Within PBE+D3(BJ), InS in R3m, rhombohedral (remark: doubtful) is found to have a mean electronic dielectric constant ε_∞ of 7.191.
Within PET-MAD-S 1.6 (machine-learned potential), BInP2 in P-6m2, hexagonal (remark: doubtful: it includes the strain energy of another functional's geometry) is found to have a heat of formation of 0.9 eV per atom.
Co3Fe7NiPd3 in P4mm, tetragonal (biaxial ε_∥ = +2.4%, (001) plane) was studied in PBE (remark: doubtful: the average over energy may be far from the value at the Fermi level itself, and can even change the other way), where its density of states N(E) averaged over approximately E_F ± 0.4 eV equals 0.955 states/eV per atom and its spin polarisation near the Fermi level equals -69.00 %.
L12 LaPd3 was studied in PBEsol, where its softest optical mode frequency at q = 0 (negative if unstable) equals 100.7 1/cm.
Within HSE06@PBE, an atomically thin sheet of Ge2PtS3Se3 (+0.5% equibiaxial in-plane strain) (remark: doubtful) is found to have a valence band maximum below the vacuum level of 6.0 eV.
Within PBEsol, HfSi4Ta in F222, orthorhombic is found to have a density of states N(E) averaged over approximately E_F ± 0.2 eV of 0.229 states/eV per atom.
NiSn in Pnma, orthorhombic (-1.5% [001] uniaxial strain) was studied in PBEsol (remark: without LO-TO splitting), where its highest Γ-point phonon frequency equals 223 1/cm.
NbO4Y in Cmmm, orthorhombic was studied in PBEsol, where its hole effective mass m_h* harmonically averaged over directions equals 2.325 m₀.
Within PBEsol, PdCoSi4 in P4/mmm (+2.25% biaxial strain in the (001) plane, other dimensions held) is found to have a softest optical mode frequency at q = 0 (negative if unstable) of 137.5 1/cm.
Within PBEsol, zinc-blende CdS in F-43m, cubic (-2% [001] uniaxial strain) (remark: doubtful) is found to have a static dielectric constant of 10. Experiment gives unstrained CdS (P63mc) a static permittivity of 9.4 (low frequency).
Within r²SCAN, FGaMnO5Sr2 in Pmmm, orthorhombic (sheared by +3% between the [100] and [001] axes) (remark: not the ground state) is found to have a largest local magnetic moment (spin contribution) of 2.445 μ_B.
CdMg3O4 in Pm-3m, cubic ((111) plane strained biaxially by -1.5%, remaining dimensions unchanged) was studied in PBE, where its strain energy per atom equals 5.853 meV atom⁻¹ and its average in-plane stress (σ_xx + σ_yy)/2 (tensile > 0) equals -5.640 GPa.
Within PBE, Cs2PtAuF6 in Fm-3m is found to have an average volume per atom of 20 Å³/atom.
Within optB88-vdW, Mo3S5Se3Ta in Pm, monoclinic (-1.5% [001] uniaxial strain) is found to have an average volume per atom of 20 Å³/atom.
Within PBEsol, O5Ta2 in Pmmn, orthorhombic (+0.75% [001] uniaxial strain) is found to have an a of 3.842 Å, a b of 12.99 Å, a c-axis lattice parameter of 3.896 Å, a mass density of 7.548 g cm⁻³, an average nearest-neighbor distance ⟨d_NN⟩ of 1.911 Å and a distance from tantalum to the closest atom in its first coordination shell of 1.874 Å. As measured, unstrained O5Ta2 (rhombic) has a density of 8.2 g/cm³.
Within PBE, Al5In3P2N2Sb4 in Cm is found to have a heat of formation of -0.2 eV per atom.